Calculated properties

Q: What does r²SCAN give for Ni2CuGe4 in R-3m?
A: The field gradient Vzz (Ni) is 0.18 ×10²¹ V/m², the field gradient's asymmetry (Ni) is 0.00, the quadrupole coupling size (Ni) is 0.694 MHz, the highest NQR line (Ni) is 0.347 MHz, the field gradient Vzz (Cu) is -5.13 ×10²¹ V/m² and the field gradient's asymmetry (Cu) is 0.00.

Q: What does r²SCAN give for the Y-Ag-Zn compound YAgZn4 in F-43m, no. 216?
A: The states at the Fermi level is 0.50 per eV per atom.

Task: estimate the r²SCAN result for FeTa4S8 in P63/mmc.
Answer: states at the Fermi level 0.37 per eV per atom

Task: estimate the r²SCAN+rVV10 result for Na2InNpCl8 in P-1.
Answer: nearest neighbours (In–Cl) 2.46 Å, nearest neighbours (Np–Cl) 2.68 Å and nearest neighbours (Na–Cl) 2.72 Å

Task: estimate the r²SCAN result for Dy4Si2O7S3 in I41/amd (remark: 4f levels left out).
Answer: gap slope with pressure 1.6 meV/GPa, calculated gap slope with log volume -0.21 eV, calculated least direct gap slope with log volume -0.21 eV and hydrostatic bulk modulus 133 GPa

Task: estimate the r²SCAN+rVV10 result for the Li-Ca-Bi compound LiCaBi in P-62m, no. 189.
Answer: quadrupole coupling size (Ca) 1.83 MHz and highest NQR line (Ca) 0.391 MHz

Q: What does r²SCAN+rVV10 give for SrYCuTeSe2 in Cmcm, no. 63?
A: The volume is 27 Å³ per atom.

Task: estimate the r²SCAN result for AuCu3-type YTl3 in Pm-3m.
Answer: permittivity at 633 nm (ε1) -18 and permittivity at 633 nm (ε2) 19

Task: estimate the r²SCAN+U result for MgCoMnO4 in P2/m.
Answer: mean Bader charge (Mg) 1.76 e, mean Bader charge (Co) 1.40 e, mean Bader charge (Mn) 1.96 e and mean Bader charge (O) -1.28 e

Task: estimate the r²SCAN+rVV10 result for BaZnAs2 in Cmcm.
Answer: field gradient Vzz (Ba) 3.79 ×10²¹ V/m², field gradient's asymmetry (Ba) 0.07, quadrupole coupling size (Ba) 21.6 MHz, highest NQR line (Ba) 10.8 MHz, field gradient Vzz (Zn) -0.32 ×10²¹ V/m² and field gradient's asymmetry (Zn) 0.78

Task: estimate the r²SCAN result for the Y-Rh-Zn compound Y6RhZn in I4/mmm, no. 139.
Answer: mean Bader basin volume (Y) 26.3 Å³, mean Bader basin volume (Rh) 34.2 Å³ and mean Bader basin volume (Zn) 28.5 Å³

Task: estimate the r²SCAN result for CuNi3Pd2Te8 in R3m.
Answer: field gradient Vzz (Cu) -0.45 ×10²¹ V/m², field gradient's asymmetry (Cu) 0.03, quadrupole coupling size (Cu) 2.37 MHz, highest NQR line (Cu) 1.19 MHz, field gradient Vzz (Ni) -1.98 ×10²¹ V/m² and field gradient's asymmetry (Ni) 0.24